{"formula": "Li2GeTeO6", "sg": "R3", "case": "-1% biaxial strain in the (0001) plane", "xc": "DFT-PBE", "hole mass (harmonic mean over directions) [m_e]": 1.987, "energy relative to the unstrained cell [meV/atom]": 1.950, "mean in-plane stress, positive in tension [GPa]": -2.797}
{"formula": "GeZrO4", "sg": "Cmmm, no. 65", "xc": "DFT-PBEsol", "hole mass (harmonic mean over directions) [m_e]": 1.732}
{"formula": "CdP2SnS6", "sg": "R-3, no. 148", "case": "R-3 atomic arrangement with 100% mixed pairs", "xc": "DFT (LDA)", "hole mass (harmonic mean over directions) [m_e]": 1.063}
{"formula": "Na3SbO4", "sg": "P-43n, no. 218", "case": "(111)-plane biaxial strain: -1%", "xc": "PW91", "hole mass (harmonic mean over directions) [m_e]": 3.295, "energy relative to the unstrained cell [meV/atom]": 0.407, "mean in-plane stress, positive in tension [GPa]": -0.366}
{"formula": "BaZrO2Cl2", "sg": "P4mm, no. 99", "case": "under 4 GPa pressure", "xc": "GLLB-SC", "remark": "doubtful", "hole mass (harmonic mean over directions) [m_e]": 1.857}
{"formula": "HfTiZr2S8", "sg": "C222, no. 21", "case": "(100)-plane biaxial strain: +1.5%", "xc": "DFT-PBE", "remark": "doubtful: the gap is so narrow that the bands may be inverted", "hole mass (harmonic mean over directions) [m_e]": 1.076}
{"formula": "AuReO4", "sg": "I41/a, no. 88", "xc": "DFT-PBEsol", "remark": "doubtful: it relaxed to a cell whose proportions differ from the given one's by over 8%", "hole mass (harmonic mean over directions) [m_e]": 1.713}
{"formula": "Pb2WMoO8", "sg": "I-4, no. 82", "case": "biaxially strained by +3% in the (100) plane, cell otherwise fixed", "xc": "optB88-vdW", "remark": "doubtful", "hole mass (harmonic mean over directions) [m_e]": 1.711}
{"formula": "Hf3ZrO8", "sg": "Amm2, no. 38", "xc": "DFT-PBEsol", "remark": "doubtful", "hole mass (harmonic mean over directions) [m_e]": 1.270}
{"formula": "K2BiNbO6", "sg": "Fm-3m, no. 225", "xc": "DFT-PBEsol", "remark": "doubtful", "hole mass (harmonic mean over directions) [m_e]": 1.410}
{"formula": "Li2VNbO6", "sg": "P4/m, no. 83", "xc": "DFT-PBE", "remark": "doubtful", "hole mass (harmonic mean over directions) [m_e]": 1.886}
{"formula": "24R-SiC", "case": "under 16 GPa pressure", "xc": "DFT-PBE", "hole mass (harmonic mean over directions) [m_e]": 0.652, "measured": "SiC (α, hexagonal, P63mc) at ambient pressure: hole mass = 1 m_e"}